Calculated properties

DFT-HSE06 gives B on Si's site next to In on Si's site in diamond cubic Si in Fd-3m (net spin 0 μB at charge 0 and 1 μB at charge -1) (remark: the spin is unsure; such values missed their lab check) a FWHM at 0 K of the luminescence from electron capture by a centre of charge 0 of 0.14 eV and a PL FWHM (0 K, hole capture, initial charge -1) of 0.09 eV.